Calculated properties

mBEEF predicts that RbScCdF₆ (space group P312) (remark: doubtful) has a hole mass (harmonic mean over directions) of 8.550 m_e.
PET-OMat-S (machine-learned potential) predicts that KHI2 (space group I4/mcm) (-1.5% biaxial strain in the (001) plane) has a lowest optical phonon at the zone centre (negative if imaginary) of 32.22 cm⁻¹.